First-principles data

Bi1 Ca1 O6 Sm1 Sr1 (space group Pc); r2SCAN+rVV10; mass per unit volume: 6.73 g/cm3; E<sub>hull</sub> (compound itself excluded from the hull): -13 meV/atom